First-principles data

Ru(0001), with a quarter layer of O in hcp hollows (2×2), C atom (in C2H5Zn; bonded to 2 H, C and Zn) of the adsorbed product of the step ZnEt2 → ZnEt* + Et*, coverage 0.99 per nm² / r²SCAN ΔSCF on r²SCAN+rVV10 geometries (remark: not checked against measurements; the product may have lower forms) / core-level C 1s binding-energy shift (relative to C bonded to 2 H, C and Zn in gaseous ZnEt2, after adding the adsorbate-free surface's work function) -1.08 eV / initial-state part of the C 1s shift (relative to C bonded to 2 H, C and Zn in gaseous ZnEt2, after adding the adsorbate-free surface's work function) 0.92 eV / final-state (screening) part of the C 1s shift (relative to C bonded to 2 H, C and Zn in gaseous ZnEt2, after adding the adsorbate-free surface's work function) -2.00 eV
α-cristobalite SiO2(101) with 4.9 single silanols per nm², C atom (bonded to 3 H and C; one of 4 alike) of intact adsorbed Ti(OEt)4, coverage 0.61 per nm² / HSE06 ΔSCF on r²SCAN+rVV10 geometries (remark: not checked against measurements) / core-level C 1s binding-energy shift (relative to C bonded to 3 H and C in gaseous Ti(OEt)4) -0.43 eV
bare Mo(110), C atom (bonded to 2 C and N, and to Mo of the surface; C-C 1.41 to 1.45 Å, C-N 1.43 Å, C-surface Mo 2.47 Å) of intact adsorbed benzotriazole, coverage 0.89 per nm² / r²SCAN ΔSCF on r²SCAN+rVV10 geometries (remark: not checked against measurements) / core-level C 1s binding-energy shift (relative to C bonded to N and 2 C in gaseous benzotriazole, 1.36, 1.39 and 1.41 Å from its heavy neighbours, after adding the adsorbate-free surface's work function) -1.44 eV / initial-state part of the C 1s shift (relative to C bonded to N and 2 C in gaseous benzotriazole, 1.36, 1.39 and 1.41 Å from its heavy neighbours, after adding the adsorbate-free surface's work function) 1.65 eV / final-state (screening) part of the C 1s shift (relative to C bonded to N and 2 C in gaseous benzotriazole, 1.36, 1.39 and 1.41 Å from its heavy neighbours, after adding the adsorbate-free surface's work function) -3.09 eV
AlN(0001), with NH2 on three in four of the top Al atoms and NH3 on the rest, C atom (in C2H3O2, which has no bond to the surface; bonded to 2 O and C) of reacted acetic acid (split into C2H3O2 (with no bond to the surface) and H (on N)), coverage 1.00 per nm² / r²SCAN ΔSCF on r²SCAN+rVV10 geometries (remark: not checked against measurements; the slab has an unscreened polarization field; other products may be lower) / C 1s BE shift (reference: C attached to C and 2 O in AcOH vapor) -3.64 eV / initial-state contribution to the C 1s core-level shift relative to C bonded to 2 O and C in gas-phase AcOH -2.08 eV / core-hole screening contribution to the C 1s binding energy shift with respect to C bound to 2 O and another C in gaseous AcOH -1.56 eV
clean W(110), C atom (in C4F3; bonded to 2 C, and to 3 W of the surface) of reacted hexafluorobutadiene (split into 3 × F (on W) and C4F3 (on W)), adsorption density 0.88 nm⁻² / RPBE ΔSCF on r²SCAN+rVV10 geometries (remark: not checked against measurements; other products may be lower) / core-level C 1s binding-energy shift (relative to C bonded to 2 C and F in gaseous C4F6, after adding the adsorbate-free surface's work function) -4.99 eV
amorphous HfO2 bearing 6.7 OH groups per square nanometer, C atom (bonded to 3 H and Al; 0.3 Å below the adsorbate-free surface's top heavy atom) of intact adsorbed AlMe2(OiPr), adsorption density 0.84 nm⁻² / PBEsol ΔSCF on r²SCAN+rVV10 geometries (remark: not checked against measurements; one small patch, and a learned potential made the glass) / C 1s core-level shift (CLS) referenced to C coordinated by 3 H and Al in the free Al(CH3)2(OiPr) molecule -2.39 eV
clean α-Al2O3(0001), C atom (bonded to 2 H, C and Al, and to Al of the surface) of intact adsorbed AlEt3, adsorption density 0.73 nm⁻² / HSE06 ΔSCF on r²SCAN+rVV10 geometries (remark: not checked against measurements; at best metastable, as a reacted form is lower) / ΔBE(C 1s) vs. C bonded to 2 H, C and Al in AlEt3(g) -0.25 eV
clean Co(0001), C atom (in CO; bonded to O, and to 3 Co of the surface) of reacted Mo(CO)6 (split into C5MoO5 (on Co) and CO (on Co)), adsorption density 1.19 nm⁻² / r²SCAN ΔSCF on r²SCAN+rVV10 geometries (remark: not checked against measurements; other products may be lower) / C 1s core-level shift (work function of the adsorbate-free surface added) with respect to C bound to O and Mo in gaseous molybdenum hexacarbonyl -3.16 eV / initial-state part of the C 1s shift (relative to C bonded to O and Mo in gaseous hexacarbonylmolybdenum, after adding the adsorbate-free surface's work function) -0.23 eV / final-state (screening) part of the C 1s shift (relative to C bonded to O and Mo in gaseous hexacarbonylmolybdenum, after adding the adsorbate-free surface's work function) -2.93 eV
clean (110) surface of RuAl, C atom (bonded to O and Co, and to 2 Ru and Al of the surface; one of 2 alike) of intact adsorbed Co(CO)3(NO), adsorption density 1.00 nm⁻² / RPBE ΔSCF on r²SCAN+rVV10 geometries (remark: not checked against measurements; at best metastable, as a reacted form is lower) / XPS chemical shift of C 1s vs. C bonded to O and Co in the free Co(CO)3(NO) molecule, corrected by adding the adsorbate-free surface's work function -3.62 eV
clean Ir(111), C atom (bonded to 3 H and N; one of 10 alike) of intact adsorbed Ta(NMe2)5, adsorption density 0.98 nm⁻² / r²SCAN ΔSCF on r²SCAN+rVV10 geometries (remark: not checked against measurements; partly dissociated, with a bond stretched by over 18%; the hole is probably overscreened in this small cell; a charge-transfer final state, so the main line may lie higher) / C 1s core-level shift with respect to C bound to 3 H and N in gaseous PDMAT after adding the adsorbate-free surface's work function 0.59 eV / final-state (screening) part of the C 1s shift (relative to C bonded to 3 H and N in gaseous Ta(NMe2)5, after adding the adsorbate-free surface's work function) -1.47 eV
bare CoSi2(111), ending in a Si-Co-Si trilayer, C atom (bonded to 3 H and C; one of 4 alike) of intact adsorbed Zr(NEtMe)4, coverage 0.91 per nm² / PBEsol ΔSCF on r²SCAN+rVV10 geometries (remark: not checked against measurements) / core-level C 1s binding-energy shift (relative to C bonded to 3 H and C in gaseous Zr(NEtMe)4, after adding the adsorbate-free surface's work function) 0.18 eV
amorphous InGaZnO4 bearing 6.9 OH groups per square nanometer, C atom (in C6H15O3Si; bonded to 3 H and C; one of 3 alike) of the adsorbed product of the step O-H* + Si(OEt)4 → O-Si(OEt)3* + EtOH, adsorption density 0.86 nm⁻² / HSE06 ΔSCF on r²SCAN+rVV10 geometries (remark: not checked against measurements; one small patch, and a learned potential made the glass; the surface is metastable, as it has a lower form; the product may have lower forms) / core-level C 1s binding-energy shift (relative to C bonded to 3 H and C in gaseous Si(OEt)4) -0.68 eV
bare Si(100) in the p(2×2) buckled-dimer reconstruction, C atom (bonded to H and 2 C, and to Si of the surface; one of 2 alike) of intact adsorbed aniline, adsorption density 0.85 nm⁻² / r²SCAN ΔSCF on r²SCAN+rVV10 geometries (remark: not checked against measurements) / core-level C 1s binding-energy shift (relative to C bonded to H and 2 C in gaseous aniline, 1.39 and 1.39 Å from its heavy neighbours) -0.30 eV / initial-state part of the C 1s shift (relative to C bonded to H and 2 C in gaseous aniline, 1.39 and 1.39 Å from its heavy neighbours) 1.70 eV / final-state (screening) part of the C 1s shift (relative to C bonded to H and 2 C in gaseous aniline, 1.39 and 1.39 Å from its heavy neighbours) -2.00 eV
4H-carborundum, hydrogen in an interstitial position next to oxygen in an interstitial position (H_i–O_i), 4H polytype, charge +1, on the C site with 4 Si at 1.88 to 1.90 Å, atom: C with 1 H at 1.09 Å, 1 O at 1.42 Å and 2 Si at 1.83 to 1.84 Å, 1.1 Å from the defect / PBEsol ΔSCF on r²SCAN geometries (remark: such values missed their lab check; it made C-H's shift too negative) / C 1s binding energy shift with respect to the corresponding site in the pristine bulk 2.24 eV / C 1s binding energy minus its site-averaged value in the defect-free lattice 2.21 eV
pristine anatase TiO2(101), C atom (bonded to 3 H and O) of intact adsorbed MeOH, adsorption density 0.86 nm⁻² / HSE06 ΔSCF on r²SCAN+rVV10 geometries (remark: not checked against measurements) / C 1s BE shift referenced to C with 3 H and one O as bonded neighbours in methanol vapour -0.12 eV
nitrided SiO2 film on the polar 4H-SiC surfaces, C atom (bonded to 4 Si at 1.87 to 1.93 Å; 1.9 Å from the defect's centre; 1.3 Å into the 4H-SiC from the interface at the Si face (0001) of 4H-SiC) at a Si dangling bond (backed by three C) (charge 0; spin moment 1 μB; 0.7 Å into the 4H-SiC from the interface at the Si face (0001) of 4H-SiC) in a stack / r²SCAN ΔSCF on HSE06 geometries (remark: atoms' shifts narrowly missed their lab check; one small model of the interface; the mean of any spin-split line) / C 1s binding energy shift with respect to the average in the interior of defect-free 4H-SiC 0.27 eV